First-principles data

We ran LDA on trigonal ordered VSe0.5Te1.5 (P-3m1, #164) and found that its net spin moment is 0.24 μB/atom.
When LiNiP2O7 (C2) (+1.6% biaxial strain in the (100) plane) is calculated with AM05, the net spin moment is 0.10 μB/atom.
We ran r²SCAN on tetragonal Ba3 Cr1 O7 Ta1 (I4mm, #107) and found that its net spin moment is 0.00 μB/atom.
When tetragonal Fe12 Pd1 Pt3 (I4/mmm, #139) (+2% uniaxial strain along [001]) is calculated with r²SCAN, the net spin moment is 2.28 μB/atom.
When hexagonal Fe1 Ni2 Pt1 (P-6m2, #187) (-2.4% uniaxial strain along [1-100]) is calculated with AM05, the net spin moment is 1.05 μB/atom.
When monoclinic Co2 Ni1 S2 Sn2 (C2/m, #12) (-1.5% biaxial strain in the (001) plane) is calculated with PBE, the net spin moment is 0.17 μB/atom.
We ran r²SCAN+rVV10 on cubic Cl2 Ti1 (Fm-3m, #225) and found that its net spin moment is 0.67 μB/atom.
We ran MS2 on Fe6PtCo (P4/mmm) (-1.5% biaxial strain in the (110) plane) and found that its net spin moment is 2.33 μB/atom.